DD-PBE0 on HSE06 geometries gives a gallium monovacancy in IGZO (InGaZnO₄) (P2/m, no. 10) (Ga and Zn ordered in rows, charge -2, spin 1/2, about Cs symmetry, nucleus: In with 6 O at 2.10 to 2.25 Å, 3.49 Å from the atom with the most spin) (remark: this charge is never the stable one; a lower, rearranged state exists; the state is in doubt; the isotropic part lacks core polarization) an isotropic ¹¹⁵In hyperfine coupling a of -4.21 MHz and an axial ¹¹⁵In hyperfine coupling b (A∥ = a + 2b) of 0.25 MHz.
DD-PBE0 on HSE06 geometries predicts that an oxygen self-interstitial in c-indium oxide (charge +1, spin 1/2, about C1 symmetry, nucleus: In with 6 O at 2.12 to 2.24 Å, 4.62 Å from the atom with the most spin) (remark: the isotropic part lacks core polarization) has an isotropic ¹¹⁵In hyperfine coupling a of -6.22 MHz and an axial ¹¹⁵In hyperfine coupling b (A∥ = a + 2b) of 0.18 MHz.